Calculated properties

When hexagonal Ag10KY [P6/mmm, hexagonal] is calculated with PET-OMAD-S (machine-learned potential), the lowest zone-centre optic mode frequency (negative when imaginary) is 19.60 1/cm.
We ran DFT (LDA) on KLi2PS4 [I-42m] and found that its lowest zone-centre optic mode frequency (negative when imaginary) is 76.35 1/cm.
When tetragonal ordered AlAs0.5Sb0.5 [P-4m2, tetragonal] is calculated with DFT-PBE, the lowest zone-centre optic mode frequency (negative when imaginary) is 78.49 1/cm.
When wurtzite InAs [P63mc] is calculated with GFN1-xTB (tight binding), the lowest zone-centre optic mode frequency (negative when imaginary) is 15.01 1/cm.
When AsGa2N3 [Imm2] is calculated with DFT-PBEsol, the lowest zone-centre optic mode frequency (negative when imaginary) is 56.56 1/cm.
When alpha-cristobalite silica [P4_12_12, tetragonal] is calculated with rigid-ion Morse (force field), the lowest zone-centre optic mode frequency (negative when imaginary) is 100.2 1/cm.
When orthorhombic ordered Sn0.5Si0.5O2 [Cmmm, orthorhombic] (biaxially strained by +2.4% in the (001) plane) is calculated with PET-OMAD-S (machine-learned potential), the lowest zone-centre optic mode frequency (negative when imaginary) is 166.0 1/cm.
We ran PET-OMAD-S (machine-learned potential) on rhombohedral GaHgOs2Zn4 [R-3m, rhombohedral] and found that its lowest zone-centre optic mode frequency (negative when imaginary) is 40.10 1/cm.